DFT results

compound	space group	case	theory	remark	result
amorphous In-Zn oxide (In:Zn = 1:5)	-	O atom (bonded to 4 Zn; 2.38 Å from the defect) at interstitial H (charge -1; as H on metal; nearest metals Zn at 1.6 Å, Zn at 1.7 Å, Zn at 2.7 Å, Zn at 2.7 Å and Zn at 2.8 Å)	DFT (r2SCAN)	such values missed their lab check; a learned potential made the glass; usually not the lowest form at this charge	¹⁷O C_Q -1.72 MHz; η_Q 0.38
titanium at the coincidence-lattice interface of iridium (111) with the (0001) face of β-phase Si3N4	-	1 solute per 1.60 nm², 25:3 surface unit cell match, twist angle 30°, Si3N4 strain 3.2% and 3.2%	DFT (r2SCAN)	this method missed its lab check; an idealized interface, with no sites tried inside the Si3N4; includes a transfer of charge that parted faces wouldn't have	effect of solute on work of separation, per solute atom, Rice-Wang (positive = cohesion-enhancing, negative = embrittling), Si3N4-side fracture surface carrying the solute 2.50 eV; change in ideal work of separation per unit area on solute segregation, solute remaining on the Si3N4 surface 0.25 J m⁻²
HfO2 (amorphous)	-	reaction Hf-O + H2O → Hf-OH + H-O of one molecule with one Hf-O bond, single 2.08 Å bond picked for low TS energy, attacked Hf 6-fold coordinated by O, leaving O 3-fold coordinated by Hf with its other bonds at 106° and 147° to this one	PBE0-D3(BJ) on r2SCAN+rVV10 geometries	a learned potential made the glass	computed HOMO–LUMO gap at Γ of the initial molecule-free cell 6.44 eV; computed zone-center band gap of the supercell with the intact molecule next to the reaction site 6.50 eV
gas-phase dissociative ionization e⁻ + NMe3 → NMe2⁺ + CH3 + 2 e⁻	-	parent molecule: trimethylamine	ωB97M-V//ωB97X-D3(BJ)	a ground state's spin is unsure; the ion is taken intact, though it has a lower isomer	E_th (thermochemical, 0 K) 12.10 eV
intermediate of the gas-phase ligand exchange TaCl5 + Al(N(CH3)2)3 → Ta(N(CH3)2)Cl4 + Al(N(CH3)2)2Cl	-	S = 0, new bonds formed and old bonds not yet broken	r2SCAN-D4//ωB97X-D3(BJ)	not checked against measurements	enthalpy change from the free reactants at 298 K -136.9 kJ/mol
c-silicon	-	interstitial Mn, charge +1, spin 2, about C3v symmetry, nucleus: Si with 4 Si at 2.35 to 2.36 Å, 4.75 Å from the atom with the most spin	hybrid DFT (HSE06)	the isotropic part lacks core polarization	Fermi-contact hyperfine coupling a for silicon-29 2.95 MHz; ²⁹Si anisotropic HFCC A_aniso (A∥ = A_iso + 2A_aniso) -0.32 MHz
beta-silicon nitride	-	As replacing Si, total spin moment of 1 μB in the -2 charge state and 0 μB in the -3 charge state	DFT (r2SCAN)	it has rearranged away from the named sites; one charge is never the lowest (negative U); such values missed their lab check	Franck–Condon shift d_FC in charge state -2, from the geometry of charge state -3 1.16 eV; Huang–Rhys factor S for relaxation in charge state -2 from the geometry of charge state -3 29; effective phonon energy at charge -2, -2/-3 configuration coordinate 34 meV; Franck–Condon shift d_FC in charge state -3, from the geometry of charge state -2 1.11 eV; Huang–Rhys factor S for relaxation in charge state -3 from the geometry of charge state -2 28; effective phonon energy at charge -3, -2/-3 configuration coordinate 34 meV
NH2O⁻-mediated Si–N bond breaking in the Si(OH)3-NH2 cluster model of silicon nitride in water	-	3 additional explicit H₂O, etchant at 1 mol L⁻¹, associative reaction path	PBE0-D3(BJ)/SMD//B3LYP-D4	this method missed its lab check	Gibbs energy change ΔG for forming the prereaction complex from the separated reactants at 25 °C -23.0 kJ/mol; G(TS1) − G(separated reactants) for Si–O formation at 25 °C 18.9 kJ/mol; Gibbs free energy of the first intermediate (adduct) relative to the separated reactants at 25 °C 11.6 kJ/mol; relative free energy of the second transition structure (H transfer) at 25 °C, with the sum of the isolated reactants set to zero 20.4 kJ/mol; second-intermediate free energy referenced to the free reactants (adduct, 25 °C) 4.3 kJ/mol; Gibbs free energy of TS3 (H transfer) relative to the separated reactants at 25 °C 4.8 kJ/mol
amorphous In-Ga-Zn-O (In:Ga:Zn = 5:1:6)	-	interstitial H (charge 0; as H on metal; nearest metals Zn at 1.7 Å, Zn at 2.0 Å, Zn at 2.5 Å, In at 2.6 Å and Zn at 3.0 Å)	HSE06 on r2SCAN geometries	not checked against measurements; a learned potential made the glass; the structure isn't a minimum in HSE06; this form is never the stable one in HSE06	second-moment width √M_2 of the full In, Ga and H ESR hyperfine envelope 16.2 mT; standard deviation σ of the entire In, Ga and H hyperfine pattern in ESR after removing the nucleus with the largest contribution 9.3 mT; spin participation ratio (as a fraction of a cell of about 160 atoms) 0.044
short-circuited Mo(110)/Hf0.5Zr0.5O2(001)/Mo(110) capacitor with a polar Pca2_1 film	-	thickness 8 cation layers, ordered alloy, bcc-Mo strained to the film's in-plane lattice, single domain, abrupt interfaces, cubic fluorite as the polarization reference, top interface enriched by 1/2 N per outermost cation, polarization pointing up	PBEsol with a finer k-mesh on r2SCAN+rVV10 geometries	not checked against measurements; includes any change in the interface's reconstruction	nitrogen addition energy measured from the stoichiometric interface, with an uncorrected N2 reference at 0 K -2.21 eV per N added
amorphous In-Ga-Zn-O (In:Ga:Zn = 5:1:3)	-	O atom (bonded to 3 In and 1 Zn; 2.65 Å from the defect) at an O vacancy (charge 0; the missing O was bonded to 2 In and 2 Zn; nearest metals Zn at 1.7 Å, Zn at 1.8 Å, In at 2.4 Å, In at 2.7 Å and Zn at 2.7 Å)	DFT (r2SCAN)	such values missed their lab check; a learned potential made the glass; the sign means little, as η is near 1	¹⁷O C_Q 1.61 MHz; η_Q 0.95
acidic Ta–O hydrolysis (cluster: TaO(OH)2-OTaO(OH)2, model for: Ta2O5, etchant: aq. H3O⁺)	-	no further explicit waters, etchant at 1 mol/L, hydrolysis	r2SCAN-D4/SMD//B3LYP-D4	this method missed its lab check; includes the metal's uptake of water; the metal may hold too few waters; with so few waters the separated reactants lie too high, so the etchant seems too reactive; forms with a further bridge, which can be much lower, were left out	Gibbs energy change ΔG for forming the prereaction complex from the separated reactants at 25 °C -68.2 kJ/mol; free energy barrier to Ta–O bond breaking measured from the isolated reactants at 25 °C -11.3 kJ/mol; relative Gibbs energy of the post-reaction complex (25 °C, separated reactants as zero) -21.0 kJ/mol
hydrolysis of Si(OSiH3)F2–OSiH3 (a cluster mimicking SiO2) at the Si–O bond promoted by H3PO4(aq)	-	3 additional explicit H₂O, etchant at 1 mol L⁻¹, associative reaction path	r2SCAN-D4/SMD//B3LYP-D4	this method missed its lab check	ΔG‡(25 °C, largest rise from reactants or any earlier minimum) 50.3 kJ/mol; log10 of the Eyring rate constant per bond (s⁻¹) at 25 °C and 1 M etchant 4.0
oxygen diffusion along the coincidence-site-lattice interface between copper (111) and nitrogen-terminated TiN(111)	-	coincidence-site match of 4:3 surface cells, θ = 30°, TiN strain -2.4%, -2.4%	DFT-PBEsol	the same calculation in r2SCAN missed its lab check; an idealized interface	segregation energy from the Cu lattice interior, most stable bulk site as reference (negative = stable segregation) -0.36 eV
amorphous In-Ga-Zn-O (In:Ga:Zn = 2:1:2)	-	Ga atom (with a share of the trapped electrons; neighbours O at 1.86, 1.90, 1.91 and 1.99 Å; nearest metal In at 2.65 Å; 2.7 Å from the defect) at interstitial H (charge -1; as a hydroxyl; nearest metals Zn at 2.3 Å, In at 2.5 Å, Zn at 2.5 Å, In at 2.6 Å and Ga at 2.7 Å)	DFT (r2SCAN)	not checked against measurements; a learned potential made the glass; it may ionize in a larger cell; metals trap two of the electrons, and in HSE06 such forms are almost never as stable as charge +1; includes a lasting rearrangement of the glass; without the cell's charged background, about 0.2 eV higher per unit of positive charge; with the core hole its sign may differ	ΔE_B(Ga 1s, initial state) with respect to the pristine-film Ga average -0.10 eV; initial-state Ga 1s core-level shift (CLS) from the same atom's binding energy in the pristine structure 0.16 eV
clean TiN(100)	-	Co atom (bonded to 4 C, and to N and Ti of the surface) of intact adsorbed CoCp(CO)2, surface coverage 0.86 nm⁻²	r2SCAN on r2SCAN+rVV10 geometries	partly dissociated, with a bond stretched by over 18%	ground-state QTAIM charge of Co 0.39 e; net Bader charge of the core-ionized cobalt atom, core-hole charge included 0.31 e; Bader electron gain ΔN of the adsorbate in response to core ionization (overestimates the transferred charge) 0.82
gaseous PtCl3⁻	-	singlet, anion of: platinum trichloride	ωB97X-D3(BJ)	-	zero-point energy correction 0.088 eV
wurtzite zinc(II) oxide	P63mc, hexagonal	Ti replacing Zn neighboring a Zn vacancy defect, ground-state configuration along the migration path	DFT (r2SCAN)	a rival form or path lies close; not checked against measurements	lowest eigenvalue of the elastic dipole tensor in charge state 0 (positive for lattice expansion) 1.0 eV; intermediate principal elastic dipole component, charge 0 (sign convention: positive = expansive) 3.0 eV; highest principal component of the elastic dipole tensor, P_max (charge state 0, positive for expansion of the host) 3.8 eV
ordered Hf0.5Zr0.5O2	Pc, monoclinic	C replacing O neighboring interstitial H, polar orthorhombic phase, Hf and Zr in alternate (001) planes, charge -3, on the O site with 2 Hf at 2.13 to 2.25 Å and 2 Zr at 2.13 to 2.26 Å, atom: O with 2 Hf at 2.05 to 2.30 Å, 2 Zr at 2.18 to 2.35 Å and 3 O at 2.47 to 2.52 Å, 2.2 Å from the defect	r2SCAN ΔSCF	such values missed their lab check	O 1s core-level shift relative to the same site in the perfect crystal -0.57 eV; O 1s BE shift referenced to the mean over O sites in the pristine host -0.79 eV; initial-state component of the oxygen 1s XPS chemical shift, referenced to the same crystallographic site in the defect-free host -0.42 eV; screening contribution to the O 1s binding-energy shift with respect to the corresponding site in the pristine crystal -0.15 eV
amorphous In-Ga-Zn-O (In:Ga:Zn = 1:3:2)	-	Ga atom (bonded to 5 O; 3.91 Å from the defect) at an O vacancy (charge 0; the missing O was bonded to 2 In, 1 Ga and 1 Zn; nearest metals In at 1.4 Å, Ga at 1.6 Å, In at 2.5 Å, Zn at 2.6 Å and Ga at 3.7 Å)	DFT (r2SCAN)	not checked against measurements; a learned potential made the glass; with the core hole its sign may differ	ΔE_B(Ga 1s, initial state) with respect to the pristine-film Ga average -0.67 eV; initial-state Ga 1s core-level shift (CLS) from the same atom's binding energy in the pristine structure -0.14 eV
fourth transition state in the aqueous cleavage of the Si-O bond of Si(OSiH3)2(OH)-OSiH3 (a cluster model of SiO2) by water	-	3 further explicit waters, in pure water, associative path; at this point: Si-O breaks	ωB97M-V/SMD//B3LYP-D4	-	WBI of the Si–O bond to the leaving group 0.20; IAO-derived charge of the silicon center 1.91 e; intrinsic atomic orbital (IAO) charge of the departing oxygen -0.87 e
the gas-phase ion-pair formation e⁻ + SnH2(thf) → SnH(thf)⁺ + H⁻ + e⁻	-	thf: tetrahydrofuran	ωB97M-V//ωB97X-D3(BJ)	not checked against measurements	E_th (thermochemical, 0 K) 7.72 eV
the gas-phase reaction HfCpCl3 + SiH(NH2)3 → HfHCpCl2 + SiCl(NH2)3	-	second reactant: a molecular model of a hydride on nitride; surface modeled: silicon nitride	transition-state theory with Eckart tunneling on r2SCAN-D4//ωB97X-D3(BJ)	not checked against measurements; another of the model's groups binds in the highest saddle, which may lie too low	log10 k at 100 °C (high-pressure limit, k in cm³ molecule⁻¹ s⁻¹) -20.8; log10 k at 200 °C (high-pressure limit, k in cm³ molecule⁻¹ s⁻¹) -19.8; log10 k at 300 °C (high-pressure limit, k in cm³ molecule⁻¹ s⁻¹) -19.3; log10 k at 400 °C (high-pressure limit, k in cm³ molecule⁻¹ s⁻¹) -19.0
the gas-phase reaction CrO2(OH)2 → CrO2(OH) + OH	-	-	a collision-limit estimate on PBE0-D3(BJ)	not checked against measurements	upper bound on log10(k∞/s⁻¹) at 200 °C -16.4; upper bound on log10(k∞/s⁻¹) at 300 °C -10.3; upper bound on log10(k∞/s⁻¹) at 400 °C -6.0